DFT results

Formula & System & Method & Remark & Result \\
\hline
the reaction Si(CH3)3(OH)* → Si(CH3)2(OH)* + CH3* on Mo(110) & - & RPBE//rev-vdW-DF2 & not checked against measurements & surface reaction energy ΔE, each adsorbate in its own cell -0.41 eV \\
Cu(111) (clean surface) & reaction Ta(NMe2)5 → Ta(NMe2)4* + NMe2* (Ta(NMe2)5 = pentakis(dimethylamido)tantalum) at a full inhibitor layer of acetylacetone (enol) (bound by Hacac → C5H7O2* + ½ H2; 2.7 per nm²), 1.48 nm² cell & optB88-vdW//r2SCAN+rVV10 & not checked against measurements; a product has no bond to the surface, and might desorb; the inhibitors move aside, over an unknown barrier & final-state energy with products adsorbed, relative to reactants at infinite separation 0.84 eV \\
*Ir(CH$_{2}$CHCH$_{2}$)$_{3}$ + *O → *Ir(CH$_{2}$CHCH$_{2}$)$_{2}$ + *CH$_{2}$CH(CH$_{2}$)O on Ir(111) & - & RPBE//rev-vdW-DF2 & this method puts whole depositions too far uphill & surface reaction energy ΔE, each adsorbate in its own cell -1.86 eV \\
Si(100)-(2×1) with one OH and one H per dimer, all OH on the same side of the dimer row & reaction O-H* + O-Hf(NEtMe)3* → (O)2Hf(NEtMe)2* + HNEtMe (later ligand exchange; following O-H* + Hf(NEtMe)4 → O-Hf(NEtMe)3* + HNEtMe; the grafted Hf is bonded to one O of the surface), 1.18 nm² cell & ωB97M-V//r2SCAN+rVV10 & not checked against measurements & reaction energy to separated products at the most favorable site found -0.12 eV \\
H loss from adsorbed Mo(NH$_{2}$)(CO)$_{3}$ to give Mo(NH)(CO)$_{3}$* and H* on β-Mo$_{2}$N(001) with Mo/N termination & - & rev-vdW-DF2 & this method puts whole depositions too far uphill & surface reaction energy ΔE, each adsorbate in its own cell -0.12 eV \\
CH$_{3}$NH(ads) → CH$_{3}$N(ads) + H(ads) on IrAl(110) with mixed Al/Ir termination & - & optB88-vdW//rev-vdW-DF2 & not checked against measurements & surface reaction energy ΔE, each adsorbate in its own cell -0.28 eV \\
bare W(110) & reaction Hf(MeCp)2Me(OMe) → Hf(MeCp)2(OMe)* + Me* (Hf(MeCp)2Me(OMe) = methoxo(methyl)bis(methylcyclopentadienyl)hafnium) at a full inhibitor layer of ethanol (bound by EtOH → C2H5O* + ½ H2; 6.7 per nm²), less one molecule per cell,, 1.48 nm² cell & r2SCAN+rVV10 & not checked against measurements; a product has no bond to the surface, and might desorb; the reference layer relaxed to a lower form & final-state energy with products adsorbed, relative to reactants at infinite separation 0.01 eV \\
native copper oxide modeled as Cu$_{2}$O(100) with 5.6 bridging OH nm⁻² & reaction [C2H5O]* + MoCl5 → Cl* + [C2H5O]MoCl4 at a full inhibitor layer of ethanol (bound by EtOH + OH* → C2H5O* + H2O; 5.6 per nm²), 1.43 nm² cell & rev-vdW-DF2//r2SCAN+rVV10 & not checked against measurements; other bonds change too & final-state energy with products adsorbed, relative to reactants at infinite separation -0.89 eV; reaction energy including product desorption, relative to the separated reactants -0.87 eV \\
*CHCHC(O)CHCCHC + *O → *CCHC(O)CHCCHC + *OH on Ru(0001) & - & RPBE//rev-vdW-DF2 & not checked against measurements & surface reaction energy ΔE, each adsorbate in its own cell 0.33 eV \\
borophosphosilicate glass with three B and two P to 14 Si (modelled as Si28B6P4O75) & reaction Si-O + H2O → Si-OH + H-O of one molecule with one Si-O bond, at one 1.62 Å bond picked for a low transition state, with the attacked Si bonded to 4 O, and the leaving O to 2 Si at an angle of 133° to the bond & rev-vdW-DF2 on r2SCAN+rVV10 geometries & the same calculation in r2SCAN+rVV10 missed its lab check on reaction energies; the glass is a bond-switching model & overall reaction energy from the free gas molecule and guest-free glass to the product (negative if downhill) -0.54 eV \\
MoF$_{5}$* + F* on a-HfO$_{2}$ (from MoF$_{6}$, 6.7 OH/nm², one O moved from the surface to Mo on relaxation) & reaction MoOF5* + H2 → MoHOF4* + HF, 1.19 nm² cell & r2SCAN+rVV10 & not checked against measurements; one patch of a glass that a learned potential made; the precursor's own reaction is doubtful & final-state energy with products adsorbed, relative to reactants at infinite separation 0.82 eV; reaction energy including product desorption, relative to the separated reactants 1.54 eV; ΔE, separated reactants → separated products, annealed surface 1.31 eV; energy required to desorb the gaseous product 0.72 eV \\
decomposition of surface-bound CH$_{3}$C(CH$_{2}$)N to surface-bound CH$_{3}$C(CH)N and hydrogen adatom on Co(0001) & - & r2SCAN+rVV10//rev-vdW-DF2 & not checked against measurements & surface reaction energy ΔE, each adsorbate in its own cell 0.15 eV \\